First-principles data

- MgZr6Al in P4/mmm, In substituting for Mg, 1 in 4: AM05 (remark: doubtful: it includes the strain energy of another functional's geometry) substitution energy -1.32 eV